According to r²SCAN+rVV10, MnFeAl2F10 (space group #12) has a volume of 11.8 Å³/atom.
At the PBE0@PBE level, a (0001) film of In2O3 (about 10 Å thick, with Y for the outermost In) shows an electron affinity of 1.37 eV.